First-principles data

r2SCAN run on interstitial H in amorphous In2O3, 180-atom sample no. 6, Fermi level at the conduction band minimum, against ½H2 (remark: a learned potential made the glass; the activation energy is too high, to judge by measurements) finished: E_f + Em (lowest formation energy, long-range migration barrier), q = +1 = -0.46 eV